First-principles data

tetragonal Ti2IrPdCu2Al2 (P-4m2); r²SCAN; permittivity at 633 nm (ε1): -0.24; permittivity at 633 nm (ε2): 21
monoclinic Y6Te5S (C2/m); r²SCAN+rVV10; electrons per atom (filled shells, Y 4d): 2.3; electrons per atom (filled shells, Te 5s): 1.6; band centre from the Fermi level (filled shells, Te 5s): -12.60 eV; electrons per atom (filled shells, Te 5p): 4.6; band centre from the Fermi level (filled shells, Te 5p): -4.24 eV; electrons per atom (filled shells, S 3p): 4.4